Q: What does r2SCAN meta-GGA give for the (110) surface of AuCu3 [Pmmm] (6.4 Å film) (remark: doubtful)?
A: The density of states within about 0.2 eV of the Fermi energy is 0.307 states/eV per atom.

Q: What does HISS give for the IrFe5(100) surface [Cmmm] (film thickness 6.1 Å)?
A: The density of states within about 0.2 eV of the Fermi energy is 0.214 states/eV per atom, the spin polarization near EF is 14.32 % and the largest on-site spin moment is 3.353 μB.

Q: What does r2SCAN meta-GGA give for a (11-20) film of NaTiS2 (about 10 Å thick, with Ag for the outermost Na)?
A: The density of states within about 0.2 eV of the Fermi energy is 0.504 states/eV per atom.

Q: What does optPBE-vdW give for the Pt2KCsO4(010) surface [Amm2] (film thickness 12.7 Å)?
A: The density of states within about 0.2 eV of the Fermi energy is 0.551 states/eV per atom.

Task: estimate the HISS result for Al4NiPt2 [R-3m].
Answer: density of states within about 0.2 eV of the Fermi energy 0.321 states/eV per atom

Task: estimate the vdW-DF3-opt2 result for the Cu2AgNi(11-20) surface [R-3m] (film thickness 6.6 Å).
Answer: density of states within about 0.2 eV of the Fermi energy 0.668 states/eV per atom

Task: estimate the DFT (PBEsol) result for the (110) surface of TaNbW2 [Fm-3m] (9.1 Å film).
Answer: density of states within about 0.2 eV of the Fermi energy 0.867 states/eV per atom

Task: estimate the AM05 result for the In3PtSc4(110) surface [P4/mmm] (film thickness 9.1 Å) (remark: doubtful).
Answer: density of states within about 0.2 eV of the Fermi energy 0.724 states/eV per atom

Task: estimate the r2SCAN meta-GGA result for the (0001) surface of Ag3Zn3Al [P63/m] (4.4 Å film) (remark: doubtful).
Answer: density of states within about 0.2 eV of the Fermi energy 0.516 states/eV per atom

Q: What does DFT-LDA give for the La3GeS2(001) surface [Immm] (film thickness 18.8 Å)?
A: The density of states within about 0.2 eV of the Fermi energy is 0.384 states/eV per atom.

Task: estimate the r2SCAN+SOC result for ZnAu4 [R-3m].
Answer: density of states within about 0.2 eV of the Fermi energy 0.289 states/eV per atom

Task: estimate the optB88-vdW result for the NiCoCaGe2(100) surface [I-4m2] (film thickness 7.9 Å).
Answer: density of states within about 0.2 eV of the Fermi energy 0.725 states/eV per atom, spin polarization near EF -13.19 % and largest on-site spin moment 0.624 μB